Calculated properties

Crystal  System  Method  Remark  Result
amorphous InGaZnO4 (cooled at 3 K/ps)  O atom (bonded to 1 Ga and 3 Zn; 3.21 Å from the defect) at an O vacancy (charge 0; the missing O was bonded to 2 In, 1 Ga and 1 Zn; nearest metals Ga at 1.5 Å, Zn at 1.8 Å, In at 2.0 Å, In at 2.5 Å and Zn at 3.3 Å)  DFT (r2SCAN)  such values missed their lab check; a learned potential made the glass  quadrupole coupling C_Q of ¹⁷O 2.70 MHz; field-gradient asymmetry η 0.47
a-InGaZnO (In:Ga:Zn = 2:1:1)  Ga atom (bonded to 4 O; 3.05 Å from the defect) at interstitial H (charge -1; as a hydroxyl; nearest metals Ga at 2.5 Å, Ga at 2.6 Å, In at 2.8 Å, Ga at 3.1 Å and Ga at 3.1 Å)  LAK on r²SCAN geometries  such values missed their lab check; a learned potential made the glass; it may ionize in a larger cell; metals trap two of the electrons, and in HSE06 such forms are almost never as stable as charge +1; includes a lasting rearrangement of the glass; the sign means little, as η is near 1  quadrupole coupling C_Q of ⁷¹Ga -10.8 MHz